Simulation summary

Crystal & Space group & System & Method & Remark & Energy of substitution [eV] \\
\hline
orthorhombic Zr$_3$SiN & #63 & silicon-site indium (In$_{\mathrm{Si}}$), 1 in 6 & DFT-HSE06 & - & 1.91 \\
monoclinic HfGe$_3$Si$_2$N$_8$ & #12 & nitrogen-site arsenic (As$_{\mathrm{N}}$) (next to 1 Ge, 1 Hf and 2 Si), 1 in 16 & DFT-r2SCAN & doubtful & 3.89 \\
monoclinic Ca$_2$Cu$_3$Ga$_2$ & #12 & gallium-site tin (Sn$_{\mathrm{Ga}}$), 1 in 8 & rMS-RPBEl & doubtful: it includes the strain energy of another functional's geometry & 0.08 \\
cubic Rb$_2$PoBr$_6$ & #225 & polonium-site indium (In$_{\mathrm{Po}}$), 1 in 4 & DFT (LDA) & doubtful: it includes the strain energy of another functional's geometry & -0.64 \\
monoclinic Ru$_6$ZnSi$_5$ & #12 & silicon-site lead (Pb$_{\mathrm{Si}}$) (site 1 of 3), 1 in 10 & DFT-PBEsol & - & 3.87 \\
tetragonal K$_2$NbCl$_6$ & #128 & chlorine-site iodine (I$_{\mathrm{Cl}}$) (1-fold site), 1 in 24 & rMS-RPBEl & doubtful: it includes the strain energy of another functional's geometry & 0.99 \\
tetragonal MgTa$_2$O$_6$ & #136 & tantalum-site ruthenium (Ru$_{\mathrm{Ta}}$), 1 in 8 & DFT (LDA) & doubtful: it includes the strain energy of another functional's geometry & 7.76 \\
rhombohedral KNa$_2$BiBr$_6$ & #146 & sodium-site lithium (Li$_{\mathrm{Na}}$) (site 2 of 2), 1 in 6 & DFT-PBEsol & - & 0.14 \\
cubic Co$_3$Ga & #225 & cobalt-site iridium (Ir$_{\mathrm{Co}}$) (next to 8 Co), 1 in 24 & PET-OMat-S (machine-learned potential) & - & 0.39 \\
AgSnBi & F-43m & Hg substituting for Ag, 1 in 8 & PET-OMat-S (machine-learned potential) & - & 0.28 \\
monoclinic AgZn$_2$GaSe$_4$ & #6 & gallium-site germanium (Ge$_{\mathrm{Ga}}$), 1 in 4 & DFT-PBEsol & - & 1.37 \\
D03 Fe$_3$Ga & - & gallium-site bismuth (Bi$_{\mathrm{Ga}}$), 1 in 8 & PET-OMat-S (machine-learned potential) & - & 2.34 \\
kesterite Cu$_2$ZnSnSe$_4$ & - & copper-site molybdenum (Mo$_{\mathrm{Cu}}$) (site 1 of 2), 1 in 8 & optB86b-vdW & doubtful: it includes the strain energy of another functional's geometry & 2.15 \\
monoclinic Ge$_3$SiC & #12 & carbon-site boron (B$_{\mathrm{C}}$), 1 in 6 & DFT-r2SCAN & - & -1.47 \\
V7Cr & I4/mmm & Ni substituting for Cr, 1 in 4 & PET-OMat-S (machine-learned potential) & - & -0.60 \\
tetragonal LaPtGe$_3$ & #107 & lanthanum-site hafnium (Hf$_{\mathrm{La}}$), 1 in 5 & DFT-r2SCAN & - & 3.59 \\
trigonal CoAl$_6$Si$_2$ & #157 & silicon-site indium (In$_{\mathrm{Si}}$), 1 in 12 & rMS-RPBEl & doubtful: it includes the strain energy of another functional's geometry & 0.75 \\
orthorhombic Ge$_3$Si$_3$C$_4$ & #44 & germanium-site gallium (Ga$_{\mathrm{Ge}}$) (site 1 of 3), 1 in 15 & DFT-PBEsol & doubtful: it relaxed to a cell whose proportions differ from the given one's by over 8% & -0.79 \\
Pt3SSe3Te2 & Cm & Br substituting for Te (site 2 of 2), 1 in 12 & SevenNet-0 (machine-learned potential) & doubtful: it includes the strain energy of another functional's geometry & 0.08 \\
Ca4Bi2O & I4/mmm & As substituting for Bi, 1 in 10 & optB88-vdW & doubtful: it includes the strain energy of another functional's geometry & -0.65 \\
BaPdP & P213 & B substituting for P, 1 in 16 & DFT-PBEsol & - & 2.42 \\
trigonal Hf$_6$C & #162 & carbon-site silicon (Si$_{\mathrm{C}}$), 1 in 4 & DFT-r2SCAN & doubtful & 2.86 \\
Ti13Nb3 & Amm2 & Ta substituting for Ti (site 1 of 7), 1 in 26 & r²SCAN+SOC & doubtful: it includes the strain energy of another functional's geometry & 0.07 \\
orthorhombic WO$_3$ & #19 & tungsten-site tantalum (Ta$_{\mathrm{W}}$), 1 in 8 & DFT-HSE06 & doubtful: the cell isn't fully relaxed & 0.01 \\